{"formula": "BaCaF8", "sg": "P2/m", "xc": "HSE06", "calculated smallest direct gap [eV]": 3.41}
{"formula": "LiLaO2", "sg": "P4/nmm", "xc": "r2SCAN+rVV10", "magnetic moment [μ_B/atom]": 0.0}
{"formula": "Ti2Ge2SbSe", "sg": "P4mm", "xc": "a learned potential, which relaxed it where DFT didn't", "MLFF-relaxed volume [Å³ per atom]": 17.79, "MLIP formation energy of the MLIP-relaxed structure [eV/atom]": -0.599, "ΔE_hull from MLFF-only structural relaxation [meV per atom]": 66}
{"formula": "NaLaSe2", "sg": "R-3m", "case": "element: Na", "xc": "r2SCAN, harmonic", "minimum optical phonon frequency at q = 0 (r2SCAN, imaginary given as negative) [1/cm]": 106, "highest q = 0 phonon frequency from the analytic part of the r2SCAN dynamical matrix [1/cm]": 181, "lowest r2SCAN phonon frequency at zone-boundary points q = G/2 (negative if imaginary) [1/cm]": 34, "softest unstable phonon frequency calculated with the r2SCAN functional (negative, or 0 if there is none) [1/cm]": 0, "highest lattice vibrational frequency from the r2SCAN meta-GGA [1/cm]": 213, "average phonon frequency (r2SCAN) [1/cm]": 119}
{"formula": "YC4", "sg": "Cmcm", "xc": "r2SCAN", "logarithmically averaged phonon energy ħω_log [meV]": 50.6, "electron–phonon coupling constant times mean square phonon energy in r2SCAN [meV²]": 2184}
{"formula": "Li2NbSbO6", "sg": "P-1", "xc": "r2SCAN", "remark": "without LO-TO splitting", "highest phonon wavenumber at q = 0 (without LO–TO splitting) [1/cm]": 790}
{"formula": "PbSiP", "sg": "P-3m1", "xc": "optB86b-vdW", "D_calc [g/cm^3]": 6.12, "energy above the lowest-energy combination of other phases [meV per atom]": 27, "electronic density of states at the Fermi level N(EF) [per eV per atom]": 0.24}
{"formula": "K2(N3)Cl", "sg": "R-3m", "xc": "r2SCAN+rVV10", "average volume per atom [Å³ per atom]": 24}
{"formula": "Sc3Ga5O12", "sg": "Ia-3d", "xc": "r2SCAN", "high-frequency dielectric constant": 4.18, "min. optical phonon freq. (Γ point) [1/cm]": 86, "ω_max(Γ) with LO–TO splitting [1/cm]": 795, "mean polar phonon frequency [1/cm]": 166}
{"formula": "hexagonal MnNiGa", "xc": "r2SCAN", "D_calc [g/cm^3]": 7.82, "atomisation energy per atom [eV/atom]": 3.94, "electronic density of states at the Fermi level N(EF) [per eV per atom]": 0.392}
{"formula": "3R-AgScO2", "xc": "the Wannier-Mott model (on r2SCAN's masses and permittivity)", "Wannier-Mott exciton binding energy [eV]": 0.168, "Wannier-Mott exciton radius [Å]": 7.9}
{"formula": "(H3O)Ge2H2Br", "sg": "P3m1", "xc": "r2SCAN+rVV10", "calculated smallest direct gap [eV]": 1.07}